Simulation summary

We ran r²SCAN+rVV10 on an M-phase (P21/c) Hf₀.₅Zr₀.₅O₂ (001) film with 6 layers of metal ions and vacuum on both sides (Hf and Zr in alternate planes, 2×1 cell, bare, doped with 1 Zn for Hf and 1 O vacancy per 53 Å² cell, dopants in the outermost cation layer at the face with the lower vacuum level before doping) (remark: not checked against measurements) and found that its ΔE_sol for host + wurtzite ZnO → doped host + monoclinic HfO₂ is -0.281 eV per Zn and its doping-induced change in the vacuum-level step (face with the higher undoped vacuum level minus face with the lower) is 0.04 eV.
We ran one-shot HSE06 on r²SCAN+rVV10 orbitals and geometries on a free-standing (100) slab of polar orthorhombic (Pca21) ZrO₂ with 6 cation layers (polar axis c, 1×2 cell, bare, doped with 1 Zn for Zr and 1 O vacancy per 51 Å² cell, dopants in the middle layers) (remark: not checked against measurements; the doped film is only metastable; includes a rearrangement of a face) and found that its ΔE_sol for host + wurtzite ZnO → doped host + monoclinic ZrO₂ is 1.612 eV per Zn.
When a free-standing (110) film of 6 cation layers cut from rutile (P42/mnm) SnO2 (2×1 cell, bare, doped with 1 Zn for Sn and 1 O vacancy per 43 Å² cell, dopants in the middle layers) is calculated with LDA on r²SCAN+rVV10 geometries (remark: not checked against measurements), the solution energy (taking up wurtzite ZnO and giving off rutile SnO2) is 2.242 eV per Zn and the doping-induced change in vacuum-level offset (absolute value) is 0.00 eV.
When a freestanding anatase (I41/amd) TiO₂ (101) slab with 6 cation layers (2×1 cell, bare, doped with 1 Zn for Ti and 1 O vacancy per 39 Å² cell, dopants in the middle layers) is calculated with PBEsol on r²SCAN+rVV10 geometries (remark: not checked against measurements), the solution energy (taking up wurtzite ZnO and giving off rutile TiO2) is 1.747 eV per Zn and the doping-induced change in vacuum-level offset (absolute value) is 0.06 eV.